With DFT-r2SCAN, we obtain for Mn2Pd8S (P4/mmm) a resistivity times mean free path along worst axis of 18.6 ×10⁻¹⁶ Ω m² and a spin polarisation of current of 18 %.

Calculations on YPtSn3 (I4mm) with DFT-r2SCAN yield a resistivity times mean free path along worst axis of 71.8 ×10⁻¹⁶ Ω m².